{"formula": "Ta-Nb-Mn compound Ta₂Nb₃Mn", "sg": "No. 166", "xc": "r2SCAN", "density of states within about 0.2 eV of the Fermi level [states/eV per atom]": 0.475}
{"formula": "MgCd2Zn2Te5", "sg": "Imm2", "xc": "PET-OMat-S (machine-learned potential)", "shear modulus (Hill average) [GPa]": 15.81, "Young's modulus (Hill average) [GPa]": 41.56, "Poisson's ratio (Hill average)": 0.315, "longitudinal speed of sound in a polycrystal [km/s]": 3.386, "transverse speed of sound in a polycrystal [km/s]": 1.761, "elastic Debye temperature [K]": 182.6}
{"formula": "Cs2KMoBr3F3", "sg": "Fmm2", "xc": "BEEF-vdW", "remark": "doubtful: the cell and its end members may not have kept one structure", "energy of mixing from Cs2KMoBr6 and Cs2KMoF6 in the Fm-3m structure [meV/atom]": 52.41}
{"formula": "niobium cobalt nickel silicide Nb₂Co₃NiSi₄", "sg": "No. 21", "xc": "vdW-DF-C09", "density of states within about 0.4 eV of the Fermi level [states/eV per atom]": 0.635, "spin polarisation near the Fermi level [%]": 0.72, "largest spin moment on one atom [μB]": 0.078}